Simulation summary

[r2SCAN meta-GGA] 4H-SiC, complex of a carbon-on-silicon antisite defect and a vanadium-for-silicon substitution, 4H polytype, charge +1, on the Si site with 4 C at 1.88 to 1.89 Å and the Si site with 4 C at 1.89 to 1.90 Å, atom: C with 4 C at 1.66 to 1.67 Å, part of the defect: ground-state partial charge on carbon from Bader analysis = 0.10 e